Calculated properties

Compound  Space group  Case  Functional  Remark  Defect formation enthalpy ΔHf [eV]
MgRh2Ga4  P42/mnm  neutral Ga vacancy, 28-atom cell, from the pure elements  DFT (PBEsol)  -  1.67
I₄InK₂Na  #10  neutral I-on-In antisite (I_In), supercell size: 32 atoms, reference: pure elements  PET-OMat-S (machine-learned potential)  -  1.16
C₂Ga₂NbZr₃  #156  neutral Ga vacancy (V_Ga) (next to 6 Ga, 3 Nb and 3 Zr), supercell size: 32 atoms, reference: pure elements  HSE06 hybrid DFT  doubtful: it includes the strain energy of another functional's geometry  3.07
AuNiZn₆  #123  neutral Au vacancy (V_Au), supercell size: 32 atoms, reference: pure elements  HSE06 hybrid DFT  doubtful: it includes the strain energy of another functional's geometry  0.81
Al₄ScTi₂  #139  neutral Ti vacancy (V_Ti), supercell size: 28 atoms, reference: pure elements  DFT (PBEsol)  -  2.42
Ge5Si3  Pm  neutral Si vacancy (site 2 of 3), 32-atom cell, Ge-rich  DFT-LDA  -  2.77
LaO₅TiY  #1  neutral Ti vacancy (V_Ti), supercell size: 32 atoms, reference: pure elements  GAM  doubtful: it includes the strain energy of another functional's geometry  13.70
Ru₃ScSn₂  #164  neutral Sc-on-Sn antisite (Sc_Sn) (site 1 of 3), supercell size: 36 atoms, reference: pure elements  HSE06 hybrid DFT  doubtful: it includes the strain energy of another functional's geometry  0.21
CsZn4P2As  P4/mmm  neutral As vacancy, 32-atom cell, from the pure elements  PET-OMat-S (machine-learned potential)  -  1.64
Ru5Rh4Pt  Pm  neutral Ru vacancy (site 4 of 5), 40-atom cell, from the pure elements  r2SCAN meta-GGA  -  1.46
ordered TaWS₃.₅Te₀.₅  #1  neutral Ta vacancy (V_Ta) (4-fold site), supercell size: 24 atoms, reference: pure elements  HSE06+D3(BJ)  doubtful: it includes the strain energy of another functional's geometry  5.07
Br₂Cs₂I₄Nb  #139  neutral interstitial Br (Brᵢ), supercell size: 36 atoms, reference: pure elements  r²SCAN+SOC  doubtful: it includes the strain energy of another functional's geometry  -0.05
AgAl₆  #166  neutral interstitial Al (Alᵢ), supercell size: 28 atoms, chemical potential limit: Ag-rich  PET-MAD-S 1.6 (machine-learned potential)  -  3.78
ordered In₀.₇₅Ga₀.₂₅S  #6  neutral In vacancy (V_In) (site 1 of 3), supercell size: 32 atoms, reference: pure elements  AM05  doubtful: it includes the strain energy of another functional's geometry  3.48
TaPO5  P4/nmm  neutral Ta vacancy, 28-atom cell, from the pure elements  r²SCAN+rVV10  -  20.52
Sc4In3N7  Immm  neutral Sc vacancy (site 2 of 2), 28-atom cell, from the pure elements  r2SCAN meta-GGA  -  9.61
La4AsTe3  R-3m  neutral Te vacancy (site 1 of 2), 32-atom cell, from the pure elements  r²SCAN+SOC  doubtful: it includes the strain energy of another functional's geometry  4.41
Mg₅SrZn₂  #71  neutral Zn vacancy (V_Zn), supercell size: 24 atoms, reference: pure elements  AM05  doubtful: it includes the strain energy of another functional's geometry  0.81
Pd₂PtSc  #123  neutral Pd-on-Sc antisite (Pd_Sc), supercell size: 32 atoms, reference: pure elements  r2SCAN meta-GGA  -  3.94
ordered W₀.₂₅Mo₀.₇₅S₁.₇₅Te₀.₂₅  #6  neutral interstitial Te (Teᵢ), supercell size: 24 atoms, reference: pure elements  rVV10  doubtful: the cells may differ in a second way, such as a distortion that only some of them made, so their differences needn't come from the stated change  2.88
Cu₆InSi  #25  neutral Cu vacancy (V_Cu) (site 3 of 4), supercell size: 32 atoms, reference: pure elements  HSE06 hybrid DFT  doubtful: it includes the strain energy of another functional's geometry  0.67
Al₃AsPSb  #21  neutral Sb vacancy (V_Sb) (site 2 of 2), supercell size: 72 atoms, reference: pure elements  SevenNet-l3i5 (machine-learned potential)  -  2.21
CuSb₃Sr₂Zn₂  #194  neutral Cu-on-Zn antisite (Cu_Zn), supercell size: 48 atoms, reference: pure elements  HSE06 hybrid DFT  doubtful: it includes the strain energy of another functional's geometry  0.39
AsCsCu  #12  neutral Cu-on-As antisite (Cu_As), supercell size: 36 atoms, reference: pure elements  DFT-LDA  doubtful: it includes the strain energy of another functional's geometry  2.00